Calculated properties

formula & space group & system & expt. & theory & remark & result \\
\hline
TaNbCN & Pmm2 & +1.2% biaxial strain in the (010) plane & - & PET-OMat-S (machine-learned potential) & - & energy relative to the unstrained cell 6.741 meV/atom; mean in-plane stress, positive in tension 7.809 GPa \\
trigonal As2Ga2InP & P3m1 & +1% uniaxial strain parallel to [11-20] & - & GGA-PBE & without LO-TO splitting & highest zone-center phonon frequency 312 cm⁻¹ \\
rhombohedral AsCdHgI & R3m & biaxial ε_∥ = -1%, (0001) plane & - & DFT-LDA & - & strain normal to the (0001) plane 0.676 % \\
monoclinic CdCo2MgO4 & Pm & - & - & MACE-MPA-0 (machine-learned potential) & - & volume 13.3 Å³ per atom \\
2H delafossite CuInO2 & - & 3 GPa & - & HSE & - & calculated smallest direct gap 2.593 eV \\
rhombohedral GeSn & R-3m & - & - & GGA-PBE & - & density of states at the Fermi level 0.177 states/eV per atom; shear modulus (Hill average) 21.27 GPa; Young's modulus (Hill average) 54.67 GPa; elastic constant C11 68.05 GPa; elastic constant C12 29.13 GPa; elastic constant C13 25.99 GPa \\
K2Hg2BiSb & P-6m2 & at 1 GPa & - & GGA-PBEsol & - & volume 33.2 Å³ per atom \\
rhombohedral CdS3Zn2 & R3 & biaxial ε_∥ = +2%, (0001) plane & - & HSE06@PBE & - & calculated smallest direct gap 2.570 eV \\
monoclinic LaO9Ta3 & C2/m & -1.6% uniaxial strain parallel to [001] & - & GGA-PBEsol & - & longest distance from La to its first shell of neighbours 2.784 Å; mean transverse strain 0.598 % \\
layered perovskite La2Li2O10Ti3 & - & biaxial ε_∥ = -0.75%, (110) plane & unstrained La2Li2O10Ti3 (I4/mmm): band gap = 3.64 eV (powder) & GGA-PBEsol & - & calculated smallest direct gap 2.153 eV \\
NaCl-type SeSn & - & -1.5% uniaxial strain parallel to [001] & - & GGA-PBE & - & energy relative to the unstrained cell 2.510 meV/atom; uniaxial stress, positive in tension -1.988 GPa \\
cubic AlCoNi & F-43m & biaxial ε_∥ = -1.5%, (001) plane & - & GGA-PBE & doubtful & net magnetic moment 0.44 μB per atom \\